compound	system	theory	remark	transition level above valence band of amorphous ZrO2 (0/-1) [eV]
extra H atom at an interstitial site near the amorphous ZrO2/amorphous Al2O3 interface	5.8 Å into the amorphous ZrO2 from interface 2, bonded to 1 O at charge +1, bonded to 2 Zr at charge -1	TASK	one site in one model; a metastable level in HSE06; the H stays a proton, with its electrons on the stack's own atoms; the same calculation in HSE06 missed its lab check	2.38